First-principles data

We ran SevenNet-l3i5 (machine-learned potential) on Mn3Co4Si [P4/mmm] (remark: doubtful: it relaxed to a cell whose proportions differ from the given one's by over 8%) and found that its C44 is 185.1 GPa, its ν_H is 0.297, its longitudinal wave speed c_L in a polycrystal is 5.705 km s⁻¹, its shear sound speed (polycrystalline) is 3.067 km s⁻¹ and its Debye temperature from elastic wave velocities is 458.4 K.